{"formula": "gas-phase reaction SiCl2 → SiCl + Cl", "xc": "optB88-vdW//PBE0-D3(BJ)", "ΔH_r(T = 298 K) [kJ/mol]": 429.5}
{"formula": "MoO₂F₂ + CH₃OH → MoO(CH₃O)(OH)F₂ (addition, gas phase)", "xc": "PBE0-D3(BJ)//ωB97X-D3(BJ)", "remark": "not checked against measurements", "ΔH_r(T = 298 K) [kJ/mol]": -48.7}